With transition-state theory on optB88-vdW//r2SCAN+rVV10, we obtain for the reaction O-[C5H13O2Si]* + MoOCl4 → O-MoCl4(O[C5H13O2Si])* at a full inhibitor layer of trimethoxy(propyl)silane (bound by Si(nPr)(OMe)3 + H* → SiC5H13O2* + CH4O; 2.8 per nm²), less one molecule per cell, on amorphous SiO2 with 4.1 OH per nm² (1.45 nm² cell, gas at 10 Pa) (remark: not checked against measurements; an unconfirmed saddle; one patch of a glass that a learned potential made; the product can fall back, so it assumes a further step that takes 1 s; the slab has a lower form; with estimated vibrations) a log10(net TOF / s⁻¹) at 250 °C, without competing reactions of -13.9, a log10(net TOF / s⁻¹) at 400 °C, without competing reactions of -12.4 and a log10(net TOF / s⁻¹) at 550 °C, without competing reactions of -12.7.